First-principles data

Ho2LuN3 in P-3m1, #164 was studied in DFT (r2SCAN), where its formation enthalpy equals -2.05 eV atom⁻¹.

CsKBe2Cl6 in C2/c, #15 was studied in hybrid DFT (HSE06), where its calculated bandgap equals 6.73 eV.

Within r2SCAN+U, CoTiWO6 in P-31c is found to have an effective mass of electrons in the (001) plane of 3.4 m₀ and an effective mass of electrons along the crystallographic c axis of 4.3 m₀.

Within DFT (r2SCAN), BaY2O4 in Pnma is found to have a n(Ba 5p) per atom summed over filled states of 5.9, a DOS-weighted average of E − E_VBM over occupied Ba 5p states of -10.61 eV, a n(Y 4d) per atom summed over filled states of 1.2, a DOS-weighted average of E − E_VBM over occupied Y 4d states of -1.82 eV, a n(O 2p) per atom summed over filled states of 5.1 and a DOS-weighted average of E − E_VBM over occupied O 2p states of -1.25 eV.

Within r2SCAN+rVV10, Ba3EuBr4F4 in P4mm, #99 is found to have a magnetic moment at the Eu site of 6.80 μ_B.

BaBiVO5 in P-1 was studied in DFT (r2SCAN), where its Ba-site V_zz equals 8.28 ×10²¹ V/m², its barium electric field gradient (EFG) asymmetry parameter equals 0.25, its size of the Ba NMR quadrupolar coupling C_Q equals 47.2 MHz, its highest nuclear quadrupole resonance frequency of barium equals 23.9 MHz, its Bi-site V_zz equals -77.0 ×10²¹ V/m² and its bismuth electric field gradient (EFG) asymmetry parameter equals 0.37.

NiTeSe4 in C2/m, #12 was studied in r2SCAN+rVV10, where its Ni-site V_zz equals -0.65 ×10²¹ V/m², its nickel electric field gradient (EFG) asymmetry parameter equals 0.60, its size of the Ni NMR quadrupolar coupling C_Q equals 2.54 MHz, its highest nuclear quadrupole resonance frequency of nickel equals 1.35 MHz, its Te-site V_zz equals 8.75 ×10²¹ V/m² and its tellurium electric field gradient (EFG) asymmetry parameter equals 0.14.

Within DFT (r2SCAN), Au13In2 in P-1, #2 is found to have a gold 5d density of states at the Fermi energy per eV per gold atom of 0.085, an indium 5s density of states at the Fermi energy per eV per indium atom of 0.11 and an indium 5p density of states at the Fermi energy per eV per indium atom of 0.45.

SrBiMnSbO6 in Pc was studied in r2SCAN+U, where its Sr-site V_zz equals -3.99 ×10²¹ V/m², its strontium electric field gradient (EFG) asymmetry parameter equals 0.92, its size of the Sr NMR quadrupolar coupling C_Q equals 29.4 MHz, its highest nuclear quadrupole resonance frequency of strontium equals 4.55 MHz, its Bi-site V_zz equals -14.4 ×10²¹ V/m² and its bismuth electric field gradient (EFG) asymmetry parameter equals 0.73.

Within DFT (r2SCAN), SbP4O12 in C2/c is found to have an antimony 5s density of states at the Fermi energy per eV per antimony atom of 1.05, an antimony 5p density of states at the Fermi energy per eV per antimony atom of 0.012, a phosphorus 3p density of states at the Fermi energy per eV per phosphorus atom of 0.022 and an oxygen 2p density of states at the Fermi energy per eV per oxygen atom of 0.088.

Y3Rh2Sn4 in C2/m was studied in DFT (r2SCAN), where its average Bader charge of Y equals 1.63 e, its average Bader charge of Rh equals -1.07 e and its average Bader charge of Sn equals -0.69 e.

KN3O4 in P2_1/c, #14 was studied in DFT (r2SCAN), where its calculated bandgap equals 3.36 eV.